Calculated properties

According to r²SCAN+rVV10, rhombohedral CdHg4Dy3 in R-3m has a volume per atom of 23.6 Å³/atom.
According to rev-vdW-DF2, monoclinic Bi2AsS2 in C2/m has a volume per atom of 25.8 Å³/atom.